Compound; Case; Method; Remark; Ea for desorption of the gaseous product (Arrhenius, 250 °C) [eV]; log10(k_des/s⁻¹) of the gaseous product at 250 °C
a-SiO₂ (4.1 OH/nm²); "reaction C4H7O2* + H2 → nPrCOOH + H* at a full inhibitor layer of butanoic acid (bound by nPrCOOH + OH* → C4H7O2* + H2O; 3.4 per nm²), 1.45 nm² supercell, gas pressure 10 Pa"; transition-state theory on ωB97M-V//r2SCAN+rVV10; "r2SCAN+rVV10 missed its lab check on layers' densities and losses; one patch of a glass that a learned potential made; the slab has a lower form"; 0.84; 9.5